## Lu2C3N6 (space group R-3c, rhombohedral), Ca at the Lu position, 1 of 8 replaced
r²SCAN results
total magnetic moment per cell: 1 μB
largest local spin magnetic moment μ_spin: 0.043 μB

## tricalcium silicate (space group P6_3mc, hexagonal), Ge at the Si position, 1 of 4 replaced
GGA-PBEsol results
substitutional energy: 3.56 eV

## Ga3AlP3As (space group Pm)
GGA-PBEsol results
VRH shear modulus G: 47.73 GPa
Hill-averaged Young's modulus: 119.7 GPa
Poisson's ratio (Voigt–Reuss–Hill average): 0.254
Vickers hardness (empirical model): 7.207 GPa
longitudinal sound speed in the polycrystalline material: 5.991 km/s
S-wave velocity of the polycrystalline material: 3.440 km/s

## ZrMnRh2 (space group P4/mmm, tetragonal), neutral vacancy on the Rh sublattice, 32-atom supercell
GGA-PBEsol results
remark: not the ground state
near-Fermi-level density of states (DOS, window half-width ≈ 0.4 eV): 0.555 states/eV per atom
spin polarisation of the electronic states near the Fermi level: -15.63 %
total magnetic moment per cell: 35.56 μB

## Cs2TeCl4Br2 (space group I4/mmm, tetragonal)
v2-sregTM results
directionally averaged hole effective mass (harmonic mean): 1.730 m_0

## W2Mo5C7 (space group P-6m2, hexagonal)
SevenNet-l3i5 (machine-learned potential) results
single-crystal elastic constant C44: 151.7 GPa
Poisson's ratio (Voigt–Reuss–Hill average): 0.312

## ordered BaSn0.5Ge0.5 (010) surface (space group Amm2, orthorhombic), 10.3 Å thick
MGGAC results
near-Fermi-level density of states (DOS, window half-width ≈ 0.2 eV): 0.649 states/eV per atom

## Ga3AlP2Sb2 (space group C2, monoclinic), neutral vacancy on the Al sublattice, 32-atom supercell, elemental reference states
r²SCAN results
defect formation energy: 3.36 eV

## Sc2FeS4 (space group I4_1/amd, tetragonal)
GGA-PBEsol results
cell parameter a: 7.306 Å
length of lattice vector c: 10.33 Å

## Na2MnSiSe4 (space group P-4, tetragonal), neutral vacancy on the Si sublattice, 32-atom supercell
r²SCAN results
total magnetic moment per cell: 0.000 μB
largest local spin magnetic moment μ_spin: 3.885 μB

## PdNi2Al3 (101) surface (space group P4/mmm, tetragonal), 11.1 Å thick
r²SCAN results
average distance from each atom to its closest neighbor: 2.459 Å
slab thickness d between the centres of the outermost atoms: 9.950 Å
minimum distance between any two atoms: 2.349 Å

## Pd8PtTe6 (space group Pm, monoclinic), intermediate defect pair
HISS results
remark: doubtful: it includes the strain energy of another functional's geometry
defect pairing energy (negative when pairing is favourable): -0.004 eV